With B1WC, we obtain for Cs$_{2}$Na$_{2}$PoTe (No. 74) (remark: doubtful: it includes the strain energy of another functional's geometry) an alloy formation enthalpy from the P4/nmm parent compounds CsNaPo and CsNaTe of 1.350 meV atom⁻¹.